DFT results

Formula; Case; Method; Remark; Arrhenius desorption energy E_des of the gaseous product, T = 400 °C [eV]; Base-10 logarithm of the product desorption rate constant in s⁻¹ at 400 °C
amorphous TiO2 with 4.1 OH per nm²; "reaction O-H* + MoO2Cl2 → O-MoO2Cl* + HCl at a full inhibitor layer of 3-hexyne (bound by hexyne + H* → C6H11*; 2.7 per nm²), 1.46 nm² cell, gas at 10 Pa"; transition-state theory on HSE06-D3(BJ)//r²SCAN+rVV10; "not checked against measurements; one patch of a glass that a learned potential made; the separated products may be too high; with estimated vibrations"; 0.39; 12.1